Computed values

Within DFT-r2SCAN, an O atom (neighbours Ga at 1.84 Å (which has 3 O), Ga at 1.84 Å (4 O), In at 2.27 Å (5 O); 2.92 Å from the defect) at an O vacancy (charge +1; the missing O was bonded to 1 In, 2 Ga and 1 Zn; nearest metals Ga at 2.0 Å, In at 2.4 Å, Ga at 2.5 Å, Ga at 2.8 Å and Zn at 2.9 Å) in amorphous InGaZnO<sub>4</sub> (a-InGaZnO<sub>4</sub>) (remark: a learned potential made the glass; it may ionize in a larger cell; this form is never the stable one in HSE06) is found to have a s-orbital spin population in the atom's PAW sphere of 0.007 electrons and a p component of the local spin magnetization in the PAW sphere of 0.047 electrons.